Crystal & Space group & lab value & Method & Formation energy [eV per atom] \\
\hline
La2ZrAu3Al4 & P-4m2 & - & r²SCAN & -0.70 \\
Ca8Rh3Au2 & Cmmm & - & r²SCAN & -0.46 \\
ThCe₄N₅ & I4/m & - & r²SCAN & -1.72 \\
CsHSO4 & P21/m & CsHSO4 (orthorhombic): formation enthalpy -274 kcal/mol & r²SCAN & -1.66 \\
Ga₄Pt₃ScLa₂ & P4̄m2 & - & r²SCAN & -1.00 \\
RhCoHfMg & F4̄3m & - & r²SCAN & -0.50 \\
ThNaCsBr₆ & P3̄1c & - & r2SCAN+rVV10 & -1.94 \\
GaCu₂Sr₂ & Immm & - & r²SCAN & -0.20 \\
PuY₃Tl₄Te₈ & R3̄m & - & r2SCAN+rVV10 & -1.20 \\
C₁₀H₅F₅Fe & P2₁/m & - & r2SCAN+rVV10 & -0.39 \\
IrRh₃La₂ & R3̄m & - & r²SCAN & -0.75 \\
C₂₀H₁₆Cl₂O₄S₂ & P1̄ & - & r2SCAN+rVV10 & -0.17 \\
NiPd5Al2 & Pbam & - & r²SCAN & -0.58 \\
VSnSrO₅ & C2/c & - & r2SCAN+U & -2.54 \\
AgMgSc & Pnma & - & r²SCAN & -0.17 \\
Hf2RuPt & Cmcm & - & r²SCAN & -0.99 \\
Au₈Pt₄Ca & I4/mmm & - & r²SCAN & -0.22 \\
AlAgCa₆ & I4/mmm & - & r²SCAN & -0.12 \\
Pd₈V₂Mg & C2/m & - & r²SCAN & -0.34 \\
RbGeI₂Br & Cm & - & r2SCAN+rVV10 & -0.96 \\
UAg₂Cs₃Br₉ & P3̄m1 & - & r2SCAN+U & -1.52 \\
Rb₃CmF₈ & I4/mmm & - & r²SCAN & -3.01 \\
Al₂NiMg & Pnma & - & r²SCAN & -0.39 \\
Pt₂MgK₂O₆ & C2/m & - & r²SCAN & -1.48 \\